Calculated properties

DFT-PBEsol predicts that monoclinic Ta2SnMnO8 (C2/m) has a minimum first-shell distance around Sn of 2.028 angstrom and a maximum distance from Sn to its first-shell neighbors of 2.077 angstrom.